At the a mean-field microkinetic model on r²SCAN+rVV10//rev-vdW-DF2 (worse than guessing on published processes) level, thermal ALD of NiSi on Ni/Si-terminated NiSi(111) from Ni(iPr-dad)2, then SiH4, then H2 (doses: 10 Pa for 2 s then 100 Pa for 10 s then 100 Pa for 10 s, with 5 s purges, iPr-dad: 1,4-diisopropyl-1,4-diazabutadiene) (remark: this model missed its lab check; growth from the precursor alone may be false; the model has no sink for the precursor's carbon, so any that stays limits growth; self-limited growth, off the film's composition, with solid SiC favoured) shows a net growth per cycle (GPC) of Ni at 400 °C of 0.34 atoms/nm² and a net growth per cycle (GPC) of Si at 400 °C of 0.68 atoms/nm².
According to a mean-field microkinetic model on optB88-vdW//rev-vdW-DF2 (worse than guessing on published processes), thermal ALD of NiSi2 on Si-terminated NiSi2(111) from Ni(iPr-dad)2, then Si3H8 (doses: 10 Pa for 2 s then 100 Pa for 10 s, with 5 s purges, iPr-dad: 1,4-diisopropyl-1,4-diazabutadiene) (remark: this model missed its lab check; growth from the precursor alone may be false; the model has no sink for the precursor's carbon, so any that stays limits growth; unlimited, CVD-like growth from an endless supply of gas, with solid C favoured) has a net growth per cycle (GPC) of Ni at 400 °C of 1.3 atoms/nm² and a net growth per cycle (GPC) of Si at 400 °C of 2.5 atoms/nm².